Calculated properties

| Crystal | Case | Method | Remark | Molecular adsorption energy, E(surface + molecule) − E(surface) − E(molecule) [eV] |
|---|---|---|---|---|
| clean tungsten (110) surface | SiH3(NSi2H6) adsorbed on a full inhibitor layer of butanethiol (bound by BuSH → C4H9S* + ½ H2; 6.1 per nm²), less one molecule per cell,, surface cell area 1.48 nm² | rev-vdW-DF2//r2SCAN+rVV10 | not checked against measurements; its electronic state is in doubt; the reference layer relaxed to a lower form | -0.39 |
| bare TiN(100) | H2 adsorbed on a full inhibitor layer of benzenethiol (bound by PhSH → C6H5S* + ½ H2; 2.8 per nm²), 1.78 nm² cell | optB88-vdW//r2SCAN+rVV10 | r2SCAN+rVV10 missed its lab check on layers' densities and losses | -0.16 |
| clean ruthenium (0001) surface | tetrakis(dimethylamido)hafnium adsorbed on a full inhibitor layer of 1-hexene (bound by BuCHCH2 → C6H11* + ½ H2; 4.4 per nm²), less one molecule per cell,, surface cell area 1.57 nm² | rev-vdW-DF2//r2SCAN+rVV10 | not checked against measurements | -0.86 |
| amorphous HfO2 with 6.7 F per nm² | bis(ethylcyclopentadienyl)ruthenium adsorbed on a full inhibitor layer of aniline (bound by aniline → aniline*; 3.3 per nm²), less one molecule per cell,, 1.19 nm² cell | r2SCAN+rVV10 | not checked against measurements; one patch of a glass that a learned potential made; the slab has a lower form | -1.10 |
| amorphous SiO2 with 4.1 Si-CH3 per nm² | (1-ethyl-1,4-cyclohexadiene)(ethylbenzene)ruthenium adsorbed, 1.45 nm² cell | rev-vdW-DF2//r2SCAN+rVV10 | not checked against measurements; one patch of a glass that a learned potential made; the slab may have a lower form | -0.66 |
| bare Cu(111) | bis(acetylacetonato)dicarbonylruthenium adsorbed on a full inhibitor layer of butanethiol (bound by BuSH → C4H9S* + ½ H2; 6.1 per nm²), less one molecule per cell,, 1.48 nm² cell | rev-vdW-DF2//r2SCAN+rVV10 | not checked against measurements | -0.79 |
| bare NiSi(010), in the setting Pnma, whose b is the shortest axis | (cyclopentadienyl)tris(dimethylamido)hafnium adsorbed, 1.13 nm² cell | optB88-vdW//r2SCAN+rVV10 | not checked against measurements; the slab has a lower form | -1.87 |